First-principles data

We ran r2SCAN on Ag2Be6GaAlO10 in P-3m1 (temperature: 300) and found that its lattice thermal conductivity along the c axis at 300 K (BTE, r2SCAN) is 10.81 W/(m K). In the lab, Y2O3 (Ia-3) shows a band gap of 5.5 eV. When rhombohedral Y2O3 in R-3c, #167 is calculated with HSE06, the computed band gap is 6.10 eV. We ran PBEsol on trigonal Na6Zn5Mo11N22 in P3m1, #156 and found that its density is 6.51 g/cc, its formation energy with respect to competing phases is -5 meV atom⁻¹ and its DOS(EF) is 0.28 per eV per atom. We ran SCAN on orthorhombic Bi2SnS4 in Pnma, #62 and found that its density is 6.08 g/cc. We ran r2SCAN on rhombohedral Ca6Ti3Ta5N14 in R-3m, #166 and found that its reflectance contrast between polarisations at 555 nm is 20 points. We ran PBEsol on orthorhombic Si2C5 in Pna21, #33 and found that its density is 1.74 g/cc and its formation energy with respect to competing phases is 1249 meV atom⁻¹. We ran HSE06 on tetragonal Ti2Nb3Co4CuGe5 in I-4m2, #119 and found that its computed smallest direct band-gap energy Eg,dir is 1.08 eV. We ran r2SCAN on the (101) surface of RuS2 in Pnnm and found that its ionization potential (IP) is 4.86 eV. We ran r2SCAN on cubic Zn4Be3Si3O13 in P-43n, #218 and found that its mean refractive index change per unit pressure is -0.36 10⁻³ per GPa, its maximum stress-optic constant C is 4.19 per TPa, its maximum M2 (longitudinal acoustic mode) is 0.31 10⁻¹⁵ s³/kg and its highest value of the Brillouin figure n⁷p²/(ρv) is 2.4 10⁻⁹ m² s/kg. When monoclinic Sr2SiO4 in C2/c, #15 is calculated with r2SCAN, the elastic shear modulus is 45 GPa and the elastic modulus (E) is 116 GPa. In experiments on HgO (montroydite, Pnma), the density is 11.23 g/cm³ (specific gravity). When tetragonal HgO in P41, #76 is calculated with r2SCAN+D4, the density is 10.55 g/cc and the formation energy with respect to competing phases is 63 meV atom⁻¹. When monoclinic LuMgF5 in P21/c, #14 is calculated with r2SCAN, the total magnetic moment per atom is 0.00 μB per atom.